Calculated properties

Task: estimate the r²SCAN ΔSCF on r²SCAN+rVV10 geometries result for a C atom (in a molecule with no bond to the surface; bonded to H and 2 C; one of 5 alike) of intact adsorbed PhSH on hydroxylated α-Al2O3(0001) (15.3 bridging OH/nm²) (coverage 0.73 per nm²) (remark: its lab check passed, but had no case like this).
Answer: C 1s core ionization energy (relative to the vacuum level of the surface with no adsorbate, calibrated using one experimental peak) 289.40 eV

Task: estimate the r²SCAN ΔSCF on r²SCAN+rVV10 geometries result for a C atom (bonded to 3 H and Si; one of 2 alike) of intact adsorbed SiMe2(NMe2)2 on bare Si0.5Ge0.5(100), with buckled dimers (p(2×2)) (coverage 0.82 per nm²) (remark: its lab check passed, but had no case like this; one random arrangement of the alloy; at best metastable, as a reacted form is lower).
Answer: C 1s core ionization energy (relative to the vacuum level of the surface with no adsorbate, calibrated using one experimental peak) 289.47 eV

Task: estimate the PBEsol ΔSCF on r²SCAN+rVV10 geometries result for a C atom (bonded to 2 H and C, and to Al of the surface; one of 2 alike) of intact adsorbed C2H4 on clean Al(111) surface (coverage 0.91 per nm²) (remark: its lab check passed, but had no case like this).
Answer: C 1s core-level binding energy relative to EF (calibrated against one experimental peak) 283.24 eV

Q: What does PBEsol ΔSCF on r²SCAN+rVV10 geometries give for a C atom (in CH3; bonded to 3 H, and to Si of the surface; one of 2 alike) of reacted InMe3 (split into CH3In (on Si) and 2 × CH3 (on Si)) on Si(111)-2×2 with adatoms plus rest atoms, clean (coverage 0.65 per nm²) (remark: its lab check passed, but had no case like this; the real surface's full reconstruction is left out; other products may be lower)?
A: The C 1s core ionization energy (relative to the vacuum level of the surface with no adsorbate, calibrated using one experimental peak) is 288.70 eV.